r2SCAN predicts that orthorhombic vanadyl phosphate (VO(PO4)) in Ama2, no. 40 has a computed Eg of 1.77 eV.
r2SCAN predicts that MoGaB in P-6m2 has a computed Eg of 0.00 eV.
HSE06 with spin-orbit coupling predicts that tetragonal Au2S4SiZn in I-4, no. 82 has a computed Eg of 1.59 eV.
HSE06 predicts that orthorhombic AsS3Sb in Pnma, no. 62 has a computed Eg of 1.90 eV. Experiment gives AsS3Sb (amorphous) an optical gap of 1.93 eV (film, 298 K, indirect allowed Tauc fit, as-prepared, optical transmission).